Simulation summary

When H loss from adsorbed NH$_{3}$ to give NH$_{2}$* and H* on Ir(111) after preadsorption of 1.2 C5H5 per nm² (lateral cell area: 1.61 nm²) is calculated with RPBE//rev-vdW-DF2, the barrier height from the adsorbed reactant to the transition state is 1.25 eV and the reverse barrier height, E$_{b}$,rev, from products at infinite separation on the surface is 0.87 eV. When HF attack on a Cd(OH)(H$_{2}$O)$_{2}$-SeH cluster representing CdSe with Cd–Se bond rupture in aqueous medium (plus 3 explicit H2O, etchant conc. 1 M, route beginning with attachment of the incoming group to the metal) is calculated with PBE0-D3(BJ)/SMD//B3LYP-D4 (remark: this method missed its lab check; the change with temperature is unreliable; the metal has fewer neighbors than in many solids, so may react far more easily than its film; the metal may hold too few waters; ωB97M-V's barriers on metals are below measured ones), the log10 of the Eyring rate constant per bond (s⁻¹) at 80 °C and 1 M etchant is 1.7. When the ligand transfer F* + Sn(acac)2 → acac* + SnF(acac), which hands acac to a top Hf atom (originally bonded to 6 F) on amorphous HfF$_{4}$ (A = 1.39 nm² per surface cell) is calculated with r2SCAN+rVV10 (remark: not checked against measurements; one site of one small amorphous model), the ΔE$_{r}$ from isolated reactants to desorbed products is -1.15 eV. We ran HSE06 on r2SCAN geometries on an O atom (bonded to 3 Ga at 1.83 to 1.94 Å) in amorphous indium gallium zinc oxide with an atomic ratio of In:Ga:Zn = 1:4:1 (defect-free quenched configuration #8) (remark: such values missed their lab check; a learned potential made the glass) and found that its ¹⁷O quadrupolar coupling constant C_Q is 6.04 MHz. We ran r²SCAN on an O atom (bonded to 1 In and 2 Ga; 2.72 Å from the defect) at an O vacancy holding two H (charge 0; as two H on metals; the missing O was bonded to 2 In and 1 Ga; nearest metals Ga at 1.7 Å, In at 2.2 Å, In at 2.2 Å, In at 3.6 Å and Ga at 3.7 Å) in amorphous InGaO_x (In/Ga = 1/1) (remark: such values missed their lab check; a learned potential made the glass) and found that its ¹⁷O quadrupolar coupling constant C_Q is 4.76 MHz and its asymmetry parameter of the nuclear quadrupole interaction is 0.60. When the Be-Mn pair ($\mathrm{Be_{i}}$–$\mathrm{Mn_{Ga}}$) in wurtzite gallium nitride [P6$_{3}$mc] (charge +2, Cs symmetry, atom: the defect's Be, with 3 N and 5 Ga as neighbours) is calculated with r²SCAN, the maximum eigenvalue of the atom's 3×3 on-site Hessian block (all other atoms frozen) is 20.1 eV/Å², the second-largest eigenvalue of the single-atom Hessian (all other atoms frozen) is 17.1 eV/Å² and the self-force constant along the softest principal axis with the rest of the lattice frozen is 8.43 eV/Å². We ran r²SCAN on cleavage through a sheet of Pt on Mo sites in the (100) plane of Mo [Im-3m] (2.52 Pt per nm² or 1 per 4 primitive cells of the plane, neutral cell, cut between atomic planes 1.58 Å apart) (remark: this method missed its lab check; r2SCAN probably overstates the clean faces' magnetism) and found that its change in relaxed work of separation per Pt atom (bulk-to-surface segregation energy, negative if embrittling) is -2.23 eV and its relative shift of the relaxed separation work from the pure-crystal value is -13.2 %. We ran HSE on Sr on Al's site in wurtzite AlN [P63mc] (charge +2, spin 3/2, about Cs symmetry, nucleus: Sr with 5 N at 2.26 to 2.93 Å, part of the defect, 2.3 Å from the atom with the most spin) (remark: the ground state is unsure) and found that its integrated spin magnetization in the atom's Voronoi volume is 0.150 electrons, its local s-channel spin population (PAW-sphere projection) is 0.052 electrons, its atomic p spin population ρ$_{p}$ (PAW sphere) is 0.056 electrons, its d-projected spin magnetization within the atom's PAW sphere is 0.135 electrons and its atomic f spin population ρ$_{f}$ (PAW sphere) is 0.015 electrons. We ran r²SCAN on a Zn atom (bonded to 4 O; 3.43 Å from the defect) at an O vacancy (charge +2; the missing O was bonded to 1 In, 1 Ga and 2 Zn; nearest metals Zn at 2.2 Å, Ga at 2.3 Å, Zn at 2.4 Å, In at 2.6 Å and Zn at 3.4 Å) in amorphous indium gallium zinc oxide with an atomic ratio of In:Ga:Zn = 2:1:3 (remark: such values missed their lab check; a learned potential made the glass; the sign means little, as η is near 1) and found that its ⁶⁷Zn C_Q is 18.4 MHz and its asymmetry parameter of the nuclear quadrupole interaction is 0.94. When gaseous MoCl6 is calculated with ωB97X-D3(BJ), the electric dipole magnitude is 0.02 D. We ran r²SCAN on Pt at the Cu(111)/3C-SiC(111) coincidence interface with Si-terminated SiC (one solute atom per 0.72 nm², with SiC strained -1.4% and -1.4% to fit a 13:9 surface-cell match at 13.9° rotation) (remark: not checked against measurements; an idealized interface, with no sites tried inside the SiC; the conductor would break within itself first) and found that its solute free-surface segregation energy, Cu fracture surface vs bulk Cu substitutional site (negative if favourable) is -0.17 eV. We ran r²SCAN on V_Ga near the SiO$_{2}$/Al$_{0.25}$Ga$_{0.75}$N interface on the polar faces of Al$_{0.25}$Ga$_{0.75}$N (interface 1 (SiO$_{2}$ against metal-polar (0001) Al$_{0.25}$Ga$_{0.75}$N), 3.2 Å into Al$_{0.25}$Ga$_{0.75}$N, bonded to 4 N) (remark: one site in one model; the same calculation in HSE06 missed its lab check) and found that its effective electron correlation energy, U_eff, of the defect in charge state -1 is 0.51 eV. When an O atom (bonded to 2 Ga and 1 Zn; 3.76 Å from the defect) at interstitial H (charge +1; as a hydroxyl; nearest metals Ga at 2.4 Å, Zn at 2.4 Å, Ga at 3.0 Å, Zn at 3.1 Å and Zn at 3.5 Å) in amorphous GaZnO_x (Ga/Zn = 1/1) is calculated with r²SCAN (remark: such values missed their lab check; a learned potential made the glass), the ¹⁷O quadrupolar coupling constant C_Q is 3.88 MHz and the asymmetry parameter of the nuclear quadrupole interaction is 0.71. When Co_5 cluster on TiN(111) with a full O termination in N lattice positions, H on every third O is calculated with r2SCAN+rVV10 (remark: an idealized termination; this method missed its lab check; reactions weren't searched for, so a lower one may exist), the energy difference E(surface bonds broken) − E(lowest intact form) is -1.54 eV. We ran r²SCAN on an O atom (bonded to 3 In and 1 Ga; 3.74 Å from the defect) at interstitial H (charge -1; as H on metal; nearest metals Ga at 1.6 Å, Ga at 2.9 Å, In at 2.9 Å, In at 3.0 Å and Ga at 3.2 Å) in amorphous InGaO_x (In/Ga = 3/1) (remark: such values missed their lab check; a learned potential made the glass; usually not the lowest form at this charge; the sign means little, as η is near 1) and found that its ¹⁷O quadrupolar coupling constant C_Q is 1.60 MHz and its asymmetry parameter of the nuclear quadrupole interaction is 0.99. We ran RPBE on r2SCAN geometries on vacancy-mediated Ir diffusion in titanium diboride [P6/mmm] (Ti-site species + V_Ti pair, chemical-potential range cut off by elemental precipitation or spontaneous vacancies, stability against other compounds not imposed) (remark: the same calculation in r2SCAN missed its lab check; may not be converged with the cell's size; diffusion in real samples may be far faster) and found that its E$_{a}$ for diffusion, equilibrium c$_{v}$, Ti-rich is 9.40 eV and its E$_{a}$ for diffusion, equilibrium c$_{v}$, B-rich is 6.30 eV.